Formula & Case & Functional & Remark & Internal bias voltage at zero displacement field (top minus bottom electron barrier height) [V] \\
\hline
short-circuited TiN(111)/Hf0.5Zr0.5O2(001)/TiN(111) capacitor with a polar Pca2_1 film and Ti-terminated electrodes & 8 cation planes thick, ordered alloy, rock-salt TiN strained to fit the film, abrupt single-domain model, polarization counted from cubic fluorite, with Y in place of all the outermost cations and 1/2 O removed for each outermost cation at its top interface & PBEsol on r2SCAN+rVV10 geometries & not checked against measurements; such voltages were far off in lab checks, mostly with the wrong sign & 0.66 \\